Computed values

r2SCAN predicts that Ca4PdPt3 (P4/mmm, no. 123) has a spectral width of the hyperbolic regime of 0.00 eV and an average interband dielectric loss factor ε″ over the 800–2500 nm band of 50.